{"compound": "dissociation of gaseous SiF(NH₂) into SiF and NH₂", "method": "CCSD(T)//ωB97X-D3(BJ)", "remark": "not checked against measurements", "bond dissociation energy at 0 K [eV]": 4.63}
{"compound": "Al(C₂H₅) adsorbed on CoAl(110) exposing both Al and Co atoms", "method": "r2SCAN+rVV10//rev-vdW-DF2", "remark": "the same calculation in rev-vdW-DF2 missed its lab check; the slab's lower magnetic state isn't used", "formation energy (against Al(s), CH4(g) and H2(g)) [eV]": -0.17}
{"compound": "silicon", "system": "substitutional selenium atom (SeSi), net spin 1 μB at charge +1 and 0 μB at charge 0", "method": "HISS", "remark": "from an extrapolated curve; such barriers missed their lab check, and real ones can be far lower", "classical capture barrier from the configuration-coordinate curves (electron capture at charge +1) [eV]": 0.87}
{"compound": "N(CH₃)₃/Ir(111) adsorption system", "method": "detailed balance with unit sticking on rev-vdW-DF2", "remark": "this method missed its lab check on binding energies", "log10 of the desorption rate constant in s⁻¹ (200 °C)": 3.2, "log10 of the desorption rate constant in s⁻¹ (300 °C)": 5.6, "log10 of the desorption rate constant in s⁻¹ (400 °C)": 7.3}
{"compound": "slab of Ge(111) whose top-layer atoms are each capped with one H", "system": "etch step (*Ge)3GeH + HBr(g) → (*Ge)2GeHBr + *GeH (HBr breaking the Ge-Ge back bond), 1.25 nm² cell", "method": "r2SCAN+rVV10", "remark": "not checked against measurements", "adsorption energy before reaction (negative if bound) [eV]": -0.15, "reaction energy (from the separated reactants to the product) [eV]": 0.20}
{"compound": "α-cristobalite SiO2(101) with 4.9 single silanols per nm²", "system": "C atom (in C8H19MoN2O; bonded to 3 H and C; one of 6 alike) of the adsorbed product of the step O-Mo(NtBu)2(NMe2)* + H2O → O-Mo(NtBu)2(OH)* + HNMe2 (earlier: Mo(NtBu)2(NMe2)2 binds at O-H and loses NMe2 as HNMe2), coverage 0.61 per nm²", "method": "PBEsol ΔSCF on r2SCAN+rVV10 geometries", "remark": "not checked against measurements; the product may have lower forms", "core-level C 1s binding-energy shift (relative to C bonded to 3 H and C in gaseous Mo(NtBu)2(NMe2)2) [eV]": 0.20}
{"compound": "the gas-phase dissociative electron attachment e⁻ + VCl3(NHMe) → VCl2(NHMe)⁻ + Cl", "method": "B2GP-PLYP-D3(BJ)//ωB97X-D3(BJ)", "remark": "not checked against measurements; spin-contaminated", "thermochemical threshold energy at 0 K [eV]": 1.17}
{"compound": "substrate-free Hf₀.₅Zr₀.₅O₂ film 5 cation layers thick, cut parallel to the (-111) plane of the monoclinic P21/c crystal", "system": "Hf and Zr in alternate planes, with 2 × (O replaced by NH) on each face per 44 Å² cell", "method": "one-shot HSE06 on r2SCAN+rVV10 orbitals and geometries", "remark": "not checked against measurements; sensitive to the arrangement of H; the k-mesh can miss a band edge", "electron affinity (from the bulk band edge, mean of both faces) [eV]": 1.38}
{"compound": "gaseous Ge(NHMe)(NEtMe)⁻", "system": "doublet, anion of: (ethylmethylamido)(methylamido)germanium", "method": "ωB97X-D3(BJ)", "remark": "the ion is at best metastable", "shortest Ge-N distance (center to ligand) [Å]": 1.936, "longest Ge-N distance (center to ligand) [Å]": 1.941, "N-Ge-N angle [degrees]": 94}
{"compound": "SiF₂CH₃* → SiFCH₃* + F* on Mo(110)", "method": "optB88-vdW//rev-vdW-DF2", "remark": "the same calculation in rev-vdW-DF2 missed its lab check", "activation barrier from the adsorbed reactant [eV]": 0.53}
{"compound": "bare NiSi(010), in the setting Pnma, whose b is the shortest axis", "system": "surface Si atom (bonded to 4 Ni and Si, and to Cr of the adsorbate; 0.2 Å above the adsorbate-free surface's top heavy atom) beside reacted Cr(CO)6 (split into C5CrO5 (on Ni and Si) and CO (on Ni)), coverage 0.89 per nm²", "method": "PBEsol ΔSCF on r2SCAN+rVV10 geometries", "remark": "its lab check passed, but had no case like this; the thin slab distorts; the surface is metastable, as it has a lower form; other products may be lower", "core-level Si 2p3/2 binding energy (from the Fermi level, calibrated to one measured line) [eV]": 99.72, "core-level Si 2p3/2 binding-energy shift (relative to the substrate's own line) [eV]": -0.04}
{"compound": "gaseous Hf(OSiH3)I3", "method": "ωB97X-D3(BJ)", "dipole moment [D]": 1.75}
{"compound": "V_O near the a-Al₂O₃/bixbyite-In₂O₃(001) interface", "system": "2.4 Å into the bixbyite In2O3 from interface 1, total charge 0, reaction: the O vacancy + H2 → 2 H on its cations", "method": "r2SCAN + harmonic transition-state theory", "remark": "one path at one site in one model; the products have a lower arrangement; only H's modes are counted; no tunnelling; not checked against measurements", "kinetic isotope effect on the reverse rate, hydrogen over deuterium (at 125 °C)": 2.2, "kinetic isotope effect on the reverse rate, hydrogen over deuterium (at 400 °C)": 1.7}
{"compound": "ruthenium", "space_group": "P6₃/mmc, hexagonal", "system": "(0001) cleavage through a layer of interstitial O, 3.95 O per nm² or 1 per 4 primitive cells of the plane, neutral cell, cut between atomic planes 2.13 Å apart, with O in the crystal before cleaving", "method": "DFT (r2SCAN)", "Bader charge of O [e]": -0.98, "shortest O-Ru distance [Å]": 1.898, "expansion normal to the sheet [Å]": 0.30}
{"compound": "Cu", "space_group": "Fm-3m", "system": "free-standing 0.54 nm thick (100) film, 3 atomic layers, 300 K, current along [011]", "method": "RPBE on rescaled r2SCAN geometries", "remark": "not checked against measurements", "ballistic conductance per width (Fermi level shifted by -0.2 eV) [G₀/nm]": 8.43, "ballistic conductance per width (Fermi level shifted by -0.1 eV) [G₀/nm]": 8.48, "ballistic conductance per width (Fermi level shifted by +0.1 eV) [G₀/nm]": 8.94, "ballistic conductance per width (Fermi level shifted by +0.2 eV) [G₀/nm]": 8.95}
{"compound": "monoclinic hafnium oxide", "space_group": "P2₁/c, monoclinic", "system": "hafnium vacancy (VHf), net spin 0 μB at charge -2 and 1 μB at charge -3, in a metastable form at charge -2", "method": "hybrid DFT (HSE06)", "remark": "one charge is never the lowest (negative U)", "mass-weighted displacement ΔQ between the charge states (-2/-3) [amu^½ Å]": 6.40, "largest displacement of an atom between the charge states (-2/-3) [Å]": 0.94}
{"compound": "gas-phase protolysis RhCp(CO)2 + HI → RhI(CO)2 + CpH", "method": "transition-state theory with Eckart tunneling on PW6B95-D3(BJ)//ωB97X-D3(BJ)", "remark": "the same calculation in ωB97M-V missed its lab check on rates", "log10 of the rate constant in cm³ molecule⁻¹ s⁻¹ (100 °C, high-pressure limit)": -25.6, "log10 of the rate constant in cm³ molecule⁻¹ s⁻¹ (200 °C, high-pressure limit)": -23.2, "log10 of the rate constant in cm³ molecule⁻¹ s⁻¹ (300 °C, high-pressure limit)": -21.6, "log10 of the rate constant in cm³ molecule⁻¹ s⁻¹ (400 °C, high-pressure limit)": -20.4}
{"compound": "bare Rh(111) slab", "system": "Hf atom (bonded to 4 N, and to 3 Rh of the surface) of intact adsorbed Hf(NMe2)4, coverage 1.01 per nm²", "method": "r2SCAN on r2SCAN+rVV10 geometries", "Bader charge of Hf (ground state) [e]": 2.23, "Bader charge of Hf (with the core hole, counting its charge) [e]": 2.08, "adsorbate's gain of Bader electrons with the core hole (which overstates the charge transfer)": 0.92}
{"compound": "Be-doped GaAs (F-43m, 6.9×10²⁰ cm⁻³, 3.12% of Ga sites substituted)", "system": "periodic array of neutral dopants, at the undoped r2SCAN lattice, no spin-orbit coupling", "method": "LAK on r2SCAN geometries", "remark": "not checked against measurements", "Fermi level below the valence band edge [eV]": 0.218, "Fermi level below the conduction band edge [eV]": 1.646}
{"compound": "H_i near the m-HfO₂(001)/a-SiO₂ interface", "system": "2.3 Å into the monoclinic HfO2 from interface 2, bonded to 1 O at charge +1, bonded to 2 Hf at charge -1", "method": "DFT (r2SCAN)", "remark": "one site in one model; one charge is only metastable; its depth differs with its charge; the same calculation in HSE06 missed its lab check", "transition level above valence band of monoclinic HfO2 (+1/0) [eV]": 5.44}
{"compound": "step RhCl* + H* → Rh* + HCl* on the Al/Rh-terminated RhAl(110) surface", "method": "optB88-vdW//rev-vdW-DF2", "remark": "this method puts whole depositions too far uphill", "reaction energy (each species adsorbed separately) [eV]": 1.36}
{"compound": "N_O in amorphous In-Ga oxide (In:Ga = 1:1)", "system": "charge 0, with N bonded to Ga at 1.88 Å, In at 2.13 Å, In at 2.19 Å", "method": "DFT (r2SCAN)", "remark": "a learned potential made the glass", "Bader charge of that N [e]": -1.11}
{"compound": "the reaction H2O* + I* → HI* + OH* on Si-terminated IrSi(011) (axes b < a < c)", "method": "RPBE//rev-vdW-DF2", "remark": "a lower minimum lies just before the saddle; probably too high; no saddle, and the path may rise further; the top lies below the separated reactants or products", "energy of the proposed path's top above the separately adsorbed reactants [eV]": 0.44}
{"compound": "single oxygen adatom on bare TiN(111) ending in Ti", "method": "transition-state theory on RPBE with rev-vdW-DF2's prefactor", "remark": "the same calculation in r2SCAN+rVV10 missed its lab check on barriers; the program warned about an electronic state; the slab's magnetism may be an artefact", "rate per path of hopping in the easiest direction (25 °C) [s⁻¹]": 340000, "rate per path of hopping in the easiest direction (100 °C) [s⁻¹]": 9.9e+06, "rate per path of hopping in the easiest direction (250 °C) [s⁻¹]": 4.6e+08, "rate per path of hopping in the easiest direction (400 °C) [s⁻¹]": 3.8e+09}
{"compound": "bare Co(0001)", "system": "ordered monolayer of the alkyne C6H10 (R-C≡CH → RCC* + ½ H2, R = butyl), 4.76 molecules per nm², 1 per cell", "method": "BEEF-vdW on rev-vdW-DF2 geometries", "remark": "not checked against measurements; uncertain by about 0.2 μB", "change in the ferromagnetic slab's spin moment on coating [μB per molecule]": -1.2}
{"compound": "Pca2_1 ZrO₂ (110) slab in vacuum (8 cation layers)", "system": "polar axis c, with 2 H2O taken up on each face per 37 Å² cell", "method": "r2SCAN on r2SCAN+rVV10 geometries", "remark": "the same calculation in r2SCAN+rVV10 missed its lab check", "surface energy (mean of both faces, relative to the crystal and free H2O at 0 K) [J/m²]": 0.07, "energy change from the bare film (per H2O taken up, negative if favorable) [eV]": -1.832}
{"compound": "low-density a-InGaZnO₄ model with ρ = 4.75 g·cm⁻³", "system": "11 non-hydroxyl O atoms (those within 4 Å of the defect) at interstitial H (charge -1; as a hydroxyl; nearest metals Ga at 2.4 Å, Ga at 2.5 Å, Zn at 2.5 Å, Zn at 3.2 Å and In at 3.4 Å)", "method": "DFT (r2SCAN)", "remark": "not checked against measurements; a learned potential made the glass; metals trap two of the electrons, and in HSE06 such forms are almost never as stable as charge +1; includes a lasting rearrangement of the glass; without the cell's charged background, about 0.2 eV higher per unit of positive charge", "mean initial-state O 1s binding-energy shift (relative to the same atoms without the defect) [eV]": 0.23}
{"compound": "product complex of the vapor-phase ligand redistribution MoO₂F₂ + Si₂H₆ → MoH(O)₂F + SiH₃SiH₂F", "system": "singlet", "method": "ωB97M-V//ωB97X-D3(BJ)", "remark": "not checked against measurements", "enthalpy at 298 K relative to the separated reactants [kJ/mol]": -23.9}
{"compound": "AlCl₂I* → AlCl₂* + I* on Al/Ir-terminated IrAl(110)", "method": "harmonic transition-state theory on rev-vdW-DF2", "remark": "this method missed its lab check on barriers", "log10 of the forward rate constant in s⁻¹ (200 °C)": 12.3, "log10 of the forward rate constant in s⁻¹ (300 °C)": 12.3, "log10 of the forward rate constant in s⁻¹ (400 °C)": 12.3, "log10 of the backward rate constant in s⁻¹ (300 °C, per site at unit coverages)": 9.8, "log10 of the reaction probability per collision from the gas (300 °C)": 0.0}
{"compound": "gas-phase dissociation c-C4H2F6⁺ (rearranged) → C4H2F5 (SMILES F[C]1CC(F)(F)C1(F)F) + F⁺", "system": "parent molecule: 1,1,2,2,3,3-hexafluorocyclobutane", "method": "ωB97M-V//ωB97X-D3(BJ)", "remark": "not checked against measurements", "dissociation energy at 0 K [eV]": 11.79}
{"compound": "non-crystalline In–Ga–Zn oxide with [In]:[Ga]:[Zn] = 2:2:1", "system": "In atom (with a share of the trapped electrons; neighbours O at 2.11, 2.16 and 2.34 Å; nearest metal Ga at 2.65 Å; 2.75 Å from the defect) at interstitial H (charge -1; as a hydroxyl; nearest metals Ga at 2.3 Å, In at 2.5 Å, In at 2.7 Å, In at 2.9 Å and Zn at 3.2 Å)", "method": "DFT (r2SCAN)", "remark": "such values missed their lab check, which had only other elements; a learned potential made the glass; metals trap two of the electrons, and in HSE06 such forms are almost never as stable as charge +1; the sign means little, as η is near 1", "quadrupole coupling C_Q of ¹¹⁵In [MHz]": 333, "field-gradient asymmetry η": 0.93}
{"compound": "sapphire (alumina)", "system": "carbon–oxygen defect pair (C_Al–Oᵢ), charge +2, C1 symmetry, atom: the defect's O, with 1 O and 1 C as neighbours", "method": "DFT (r2SCAN)", "bond angle O-O-C [degrees]": 113}